1. hydroxylated α-cristobalite SiO2(101) (single silanols, 4.9 OH/nm²), band of the Si-O stretch of O bonded to Hf and Si (mixed with the Hf-O stretch of O bonded to Hf and Si; one mode per cell) at the reacting site before the step O-HfCl3* + H → O-HfCl2* + HCl (earlier: HfCl4 binds at O-H and loses Cl as HCl), in-plane cell area of 1.6 nm²: rev-vdW-DF2 average bond length for the stretching mode 1.631 Å